Calculated properties

## Zr2InGa (P4/mmm)
r2SCAN-L results
density of states within about 0.2 eV of the Fermi energy: 0.659 states/eV per atom
Fermi velocity averaged over the Fermi surface: 4.170 10⁵ m/s